compound  case  method  remark  ⁶⁷Zn quadrupolar coupling constant C_Q [MHz]
amorphous InGaZnO4 with a low mass density of 5.53 g cm⁻³  Zn atom (bonded to 4 O at 1.89 to 2.06 Å), pristine, quenched model 3  HSE06 on r2SCAN geometries  such values missed their lab check; a learned potential made the glass  -27.6